{"compound": "HfO2", "space_group": "Pca2_1, No. 29", "system": "complex of Zr substituting for Hf and F substituting for O, charge 0, spin 1/2, on the O site with 3 Hf at a mean 2.10 Å, about C1 symmetry, nucleus: Zr with 6 O at 2.10 to 2.38 Å and 1 F at 2.21 Å, part of the defect and with the most spin", "method": "PBEsol on HSE06 geometries", "remark": "hardly checked against measurements for such a metal; the electron may be partly the host's own; the orbital term is left out, and may be large; the isotropic part lacks core polarization", "axial ⁹¹Zr hyperfine coupling b (A∥ = a + 2b) [MHz]": -12.9}
{"compound": "S on Se's site beside a vacancy of Se across the layer in free-standing monolayer 2H-WSe2", "method": "dielectric-dependent range-separated hybrid r2SCAN", "most stable charge with Fermi level in mid gap [e]": 0.00, "highest stable charge [e]": 0.00, "lowest stable charge [e]": -1}
{"compound": "aqueous cleavage of the Si-Ge bond of Si(OH)2-Ge on an edge of a ten-atom cage cut from silicon and capped with H, as on a (100) face, with Si elsewhere (a cluster model of SiGe) by HF2⁻", "system": "3 additional explicit H₂O, etchant at 1 mol L⁻¹, associative reaction path", "method": "PBE0-D3(BJ)/SMD//B3LYP-D4", "remark": "this method missed its lab check", "Gibbs energy of the reactant complex relative to the separated reactants (25 °C) [kJ/mol]": 8.4, "Gibbs energy of the first transition state relative to the separated reactants (Si-F forms, 25 °C) [kJ/mol]": 46.0, "Gibbs energy of the first intermediate relative to the separated reactants (adduct, 25 °C) [kJ/mol]": 25.0, "Gibbs energy of the second transition state relative to the separated reactants (Si-Ge breaks, 25 °C) [kJ/mol]": 30.1, "Gibbs energy of the second intermediate relative to the separated reactants (with the bond broken and a new group on the center, 25 °C) [kJ/mol]": 8.6, "Gibbs energy of the third transition state relative to the separated reactants (H transfer, 25 °C) [kJ/mol]": 21.6}
{"compound": "uncharged aqueous species [Co(C2H5O7P2)(H2O)3]", "system": "octahedral, quintet, ligand bound by 1 alcohol O and 2 phosphoryl O, protonated at phosphoryl O ×2; ligand, in any protonation state: 1-hydroxyethane-1,1-diphosphonate", "method": "B3LYP-D4/C-PCM with 12 explicit outer waters", "remark": "a ligand is largely a radical, so the oxidation state is only formal", "mean bond length from Co to the ligand's alcohol O [Å]": 2.037, "mean bond length from Co to the ligand's phosphoryl O [Å]": 2.119, "mean bond length from Co to water [Å]": 2.098, "number of hydrogen bonds donated to the outer waters": 7, "number of hydrogen bonds accepted from the outer waters": 6}
{"compound": "a-InGaO (In:Ga = 1:1)", "system": "Ga atom (neighbours O at 1.88, 1.91, 1.98 and 1.99 Å; H at 1.69 Å; nearest metal Ga at 2.89 Å; 1.69 Å from the defect) at an O vacancy with one H 4.3 Å away (charge -1; as H on metal; the missing O was bonded to 1 In and 2 Ga; the metals nearest to the vacant site are Ga at 1.6 Å, Ga at 1.7 Å, In at 1.8 Å, Ga at 2.7 Å and Ga at 4.2 Å)", "method": "HSE06 on r2SCAN geometries", "remark": "such values missed their lab check; a learned potential made the glass; metals trap two of the electrons, and in HSE06 such forms are almost never as stable as charge +1", "quadrupole coupling C_Q of ⁷¹Ga [MHz]": 20.2, "field-gradient asymmetry η": 0.82}
{"compound": "Pca2₁ HfO2 with Sc on 9.38% and V on 9.38% of the cation sites", "system": "fully relaxed, single Hf26Sc3V3O64 SQS", "method": "LDA", "remark": "not checked against measurements", "computed band gap (counting any defect levels) [eV]": 1.63}
{"compound": "hydroxylated hexagonal La2O3(0001), with 10.0 OH per nm²", "system": "O atom (in HO2; bonded to O, and to 3 La of the surface) of the adsorbed product of the step OH* + H2O2 → OOH* + H2O, coverage 0.83 per nm²", "method": "r2SCAN+rVV10", "remark": "one of several forms of this termination; the surface is metastable, as it has a lower form; the product may have lower forms", "bond length O-O [Å]": 1.47, "shortest bond length O-La (to the surface) [Å]": 2.56, "longest bond length O-La (to the surface) [Å]": 2.74, "height above the adsorbate-free surface's top heavy atom [Å]": -0.3}
{"compound": "Ir(cyclo-CCHCHCHCH)(CO)2* → Ir(CO)2* + cyclo-CCHCHCHCH* on Ir(100)", "method": "rev-vdW-DF2", "remark": "this method puts whole depositions too far uphill; an adsorbate's ring lies on the surface, and has nearly left its metal", "reaction energy (each species adsorbed separately) [eV]": 0.52}
{"compound": "wurtzite AlN", "system": "Ca substituting for Al, charge +1, spin 1, about Cs symmetry, nucleus: Al with 4 N at 1.85 to 1.91 Å, 1.91 Å from the atom with the most spin, mean of 2 alike", "method": "HSE06", "remark": "the isotropic part lacks core polarization", "principal ²⁷Al hyperfine value (smallest in size) [MHz]": -13.2, "principal ²⁷Al hyperfine value (middle in size) [MHz]": -14.2, "principal ²⁷Al hyperfine value (largest in size) [MHz]": -14.6}
{"compound": "splitting of SiH3N(CH3)2* into N(CH3)2* and SiH3* on the silicon-terminated (110) face of Mo3Si already carrying 5.9 adsorbed iodine atoms per square nanometer", "system": "1.35 nm² surface supercell", "method": "rev-vdW-DF2", "remark": "this method missed its lab check on clean surfaces' barriers; the layer rearranges into a higher form than its reference, and a lower one may exist; it binds differently on the clean surface", "energy of the transition state less that on the clean surface, both relative to the gas [eV]": 2.57}
{"compound": "sphalerite-structure GaN:(Be,Si) with 25 at.% Be and 25 at.% Si relative to all cations", "system": "fully relaxed, single Ga24Be12Si12N48 SQS", "method": "r2SCAN", "remark": "the same calculation in HSE06 missed its lab check", "computed band gap (counting any defect levels) [eV]": 3.37}
{"compound": "a-InGaO (In:Ga = 1:2)", "system": "O atom (bonded to 3 Ga; 2.79 Å from the defect) at an O vacancy holding one H (charge -1; as H on metal; the missing O was bonded to 1 In and 3 Ga; nearest metals Ga at 1.4 Å, Ga at 2.0 Å, Ga at 2.3 Å, In at 3.1 Å and Ga at 3.3 Å)", "method": "HSE06 on r2SCAN geometries", "remark": "such values missed their lab check; a learned potential made the glass; metals trap two of the electrons, and in HSE06 such forms are almost never as stable as charge +1", "quadrupole coupling C_Q of ¹⁷O [MHz]": -5.12}
{"compound": "c-BN", "system": "Co substituting for B, total magnetization (μB): 2 for q = 0, 3 for q = -1", "method": "HSE06", "mass-weighted displacement ΔQ between the charge states (0/-1) [amu^½ Å]": 0.68, "largest displacement of an atom between the charge states (0/-1) [Å]": 0.10}
{"compound": "corundum (Al2O3)", "system": "complex of interstitial O and Ge substituting for Al, charge 0, spin 1/2, about C1 symmetry, nucleus: O with 3 Al at 1.83 to 2.03 Å and 1 Ge at 1.88 Å, 3.89 Å from the atom with the most spin", "method": "PBEsol on HSE06 geometries", "remark": "this charge is never the stable one", "isotropic ¹⁷O hyperfine coupling a [MHz]": -24.3, "axial ¹⁷O hyperfine coupling b (A∥ = a + 2b) [MHz]": -7.30, "net spin on the atom (in its Voronoi cell) [electrons]": 0.041}
{"compound": "a-InGaO (In:Ga = 1:5)", "system": "O atom (neighbours Ga at 1.84 Å (which has 5 O), Ga at 1.96 Å (5 O), Ga at 1.98 Å (5 O), Ga at 2.21 Å (5 O)), non-defective cell, melt-quench realization 8", "method": "r2SCAN ΔSCF", "remark": "not checked against measurements; a learned potential made the glass", "core-level O 1s binding-energy shift (relative to its element's mean in the defect-free film) [eV]": -0.05}
{"compound": "reaction ZrHCpCl2* + H* → ZrCpCl2* + H2* on Al-terminated D023-ZrAl3(110)", "method": "rev-vdW-DF2", "remark": "this method missed its lab check; a lower minimum lies just before the saddle", "activation barrier from the separately adsorbed reactants [eV]": 1.46}
{"compound": "amorphous InGaZnO_x (In/Ga/Zn molar ratio 2/3/1)", "system": "O atom (bonded to 2 In and 1 Ga; 3.50 Å from the defect) at an O vacancy (charge 0; the missing O was bonded to 2 In and 2 Ga; nearest metals In at 1.9 Å, Ga at 1.9 Å, Ga at 2.4 Å, In at 2.4 Å and In at 3.6 Å)", "method": "HSE06 on r2SCAN geometries", "remark": "such values missed their lab check; a learned potential made the glass", "quadrupole coupling C_Q of ¹⁷O [MHz]": 4.84}
{"compound": "dimerized Si(100) (2×1) with a monolayer of F, one on each dimer atom", "system": "F atom (in F4S, which has no bond to the surface; bonded to S; F-S 1.75 Å; one of 2 alike) of reacted SF6 (split into F4S (with no bond to the surface) and 2 × F (on Si)), θ = 0.85 nm⁻²", "method": "r2SCAN ΔSCF on r2SCAN+rVV10 geometries", "remark": "not checked against measurements; other products may be lower", "core-level F 1s binding-energy shift (relative to F bonded to S in gaseous SF6) [eV]": -3.77, "initial-state part of the F 1s shift (relative to F bonded to S in gaseous SF6) [eV]": -1.11, "final-state (screening) part of the F 1s shift (relative to F bonded to S in gaseous SF6) [eV]": -2.66}
{"compound": "diamond (C)", "system": "complex of a lattice vacancy and Si at a substitutional site, charge +1, spin 1/2, about C2h symmetry, nucleus: C with 4 C at 1.53 to 1.54 Å, 4.44 Å from the atom with the most spin, mean of 4 alike", "method": "r2SCAN on HSE06 geometries", "net spin on the atom (in its Voronoi cell) [electrons]": 0.006}
{"compound": "gas-phase ligand-exchange reaction Nb(CH3)3F2 + Al(CH3)3 → Nb(CH3)4F + Al(CH3)2F", "method": "ωB97M-V//ωB97X-D3(BJ)", "Eckart tunneling factor at the highest transition state (100 °C)": 1, "Eckart tunneling factor at the highest transition state (200 °C)": 1, "Eckart tunneling factor at the highest transition state (300 °C)": 1, "Eckart tunneling factor at the highest transition state (400 °C)": 1}
{"compound": "aqueous H2O2 oxidation of the Si–H bond in the SiGeSn model cluster Si(SiH3)(SnH3)(OH)–H", "system": "+3 explicit H2O, 1 M etchant, 1-step oxidation", "method": "ωB97M-V/SMD//B3LYP-D4", "remark": "this method missed its lab check", "Gibbs energy of the transition state relative to the separated reactants (Si-O forms, H-O forms, Si-H breaks and O-O breaks, 25 °C) [kJ/mol]": 135.2}
{"compound": "oxidative attack of aqueous HO2⁻ on the Si–Ge bond of the SiH2(GeH3)–GeH3 cluster model of SiGe", "system": "explicit solvation by 2 extra waters, 1 molar etchant, oxidation in more than one elementary step", "method": "ωB97M-V/C-PCM//B3LYP-D4", "remark": "this method missed its lab check", "Gibbs energy of the reactant complex relative to the separated reactants (25 °C) [kJ/mol]": 41.8, "Gibbs energy of the first transition state relative to the separated reactants (Si-O forms, 25 °C) [kJ/mol]": 27.7, "Gibbs energy of the intermediate relative to the separated reactants (adduct, 25 °C) [kJ/mol]": 4.2, "Gibbs energy of the second transition state relative to the separated reactants (Ge-O forms, Si-Ge breaks, O-O breaks and H transfer, 25 °C) [kJ/mol]": 37.4, "Gibbs energy of the product complex relative to the separated reactants (25 °C) [kJ/mol]": -410.9}
{"compound": "amorphous InGaZnO4 (a-InGaZnO4)", "system": "In atom (bonded to 5 O; to 6 O without the defect; 3.79 Å from the defect) at an O vacancy with one H 2.3 Å away (charge -1; as H on metal; the missing O was bonded to 3 In and 1 Ga; the metals nearest to the vacant site are In at 1.9 Å, In at 1.9 Å, Ga at 2.1 Å, In at 2.6 Å and Ga at 3.6 Å)", "method": "r2SCAN", "remark": "not checked against measurements; a learned potential made the glass; it may ionize in a larger cell; metals trap two of the electrons, and in HSE06 such forms are almost never as stable as charge +1; without the cell's charged background, about 0.2 eV higher per unit of positive charge; with the core hole its sign may differ", "initial-state In 1s binding-energy shift (relative to its element's mean in the defect-free film) [eV]": 0.08, "initial-state In 1s binding-energy shift (relative to the same atom without the defect) [eV]": 0.16}
{"compound": "AuAl2", "space_group": "Fm-3m, No. 225", "system": "Zn substituting for Au", "method": "r2SCAN", "Bader charge of Zn [e]": -2.53, "magnetic moment of Zn [μB]": 0, "relaxation volume [Å³]": -2.7, "shortest Zn-Al distance [Å]": 2.59}
{"compound": "Cu in place of W at the coincidence heterointerface of tetragonal WSi2(110) and Si-terminated zinc-blende (3C) SiC(111)", "system": "1 solute per 0.71 nm², 4:9 surface unit cell match, twist angle 0.2°, SiC strain -1.7% and -2.5%", "method": "r2SCAN", "remark": "not checked against measurements; an idealized interface, with no sites tried inside the SiC", "free-surface segregation energy from a substitutional site in bulk WSi2 (negative if bound) (solute on the WSi2 fracture surface) [eV]": -3.18}
{"compound": "amorphous SiOCN with 11 at.% H (Si40O40N18C10H14 model)", "system": "reaction Si-O + HBr → Si-Br + H-O of one molecule with one Si-O bond, lowest obtained in a survey of bonds of the same type", "method": "r2SCAN on r2SCAN+rVV10 geometries", "remark": "the same calculation in r2SCAN+rVV10 missed its lab check on reaction energies; the glass is a bond-switching model", "reaction energy (from the free gas and the empty glass, negative if favourable) [eV]": -0.05}
{"compound": "chd adsorbed on Mo(110) precovered with 2.3 (Cp) per nm²", "system": "1.75 nm² cell, chd: 1,3-cyclohexadiene", "method": "rev-vdW-DF2", "remark": "this method missed its lab check on clean surfaces; the clean surface's cell may differ in width", "change in adsorption energy from the clean surface (positive if weaker) [eV]": 0.49}
{"compound": "amorphous In2O3 (a-In2O3)", "system": "O atom (neighbours In at 2.13 Å (which has 6 O), In at 2.15 Å (6 O), In at 2.21 Å (6 O), In at 2.46 Å (6 O)), no defects, quench #7, broadening = 1 eV, energy calibrated to expt. ZnO peak", "method": "LAK with a full core hole on r2SCAN geometries", "remark": "such values missed their lab check; a learned potential made the glass", "onset of the O K-edge absorption (where the cross-section reaches 0.25 Mb) [eV]": 531.66, "centroid of the O K-edge absorption (over 528 to 548 eV) [eV]": 538.15, "peak energy of the O K-edge absorption (1st of 3 peaks) [eV]": 533.4, "peak energy of the O K-edge absorption (2nd of 3 peaks) [eV]": 538.6, "peak energy of the O K-edge absorption (3rd of 3 peaks) [eV]": 543.9}
{"compound": "H3PO4-induced splitting of Si(NH2)3-N(CH3)SiH3 (SiCN model cluster) at its Si–N bond under aqueous conditions", "system": "3 additional explicit H₂O, etchant at 1 mol L⁻¹, associative reaction path", "method": "r2SCAN-D4/SMD//B3LYP-D4", "remark": "this method missed its lab check; the change with temperature is unreliable; probably overstates the barrier, as another protonated group would leave first; ωB97M-V's Si-N barriers are far below those from measured etch rates", "log10 of the Eyring rate per bond in s⁻¹ (80 °C, 1 mol/L of etchant)": 6.3, "log10 of the Eyring rate per bond in s⁻¹ (160 °C, 1 mol/L of etchant)": 7.4}
{"compound": "NH2 adsorbed on fluorinated wurtzite ZnO(0001), with 5.6 bridging F per nm²", "system": "coverage 0.92 per nm², intact", "method": "HSE06-D3//r2SCAN+rVV10", "remark": "not checked against measurements; the gap nearly closes, so it's sensitive to the cell and method; the slab has an unscreened polarization field", "adsorption energy (negative if bound) [eV]": -0.46}
{"compound": "Cu", "space_group": "Fm-3m, No. 225", "system": "ordered alloy formed by replacing 1 out of every 16 Cu atoms with Os, charge-neutral Cu15Os supercell (Im-3m) under uniaxial tensile stress along [110]", "method": "r2SCAN", "remark": "run without spin, though a magnetic state lies lower at the highest stress", "volume change (at 1% tensile strain) [%]": 0.3, "volume change (at 2.5% tensile strain) [%]": 0.7, "volume change (at 5% tensile strain) [%]": 1.1, "volume change (at 6.2% tensile strain) [%]": 1.2, "volume change (at 6.7% tensile strain) [%]": 1.3, "volume change (at 7.5% tensile strain) [%]": 1.3}
{"compound": "bare anatase TiO2(101) slab", "system": "ordered monolayer of the alcohol C10H5F17O (R-OH → RO* + H*, R = 1H,1H,2H,2H-perfluorodecyl, H* on a surface anion), surface density 2.07 molecules per nm², 2 in each cell", "method": "optB88-vdW on rev-vdW-DF2 geometries", "remark": "not checked against measurements", "reaction energy per molecule (from the uncoated surface and the gas, negative if favourable) [eV]": -2.09}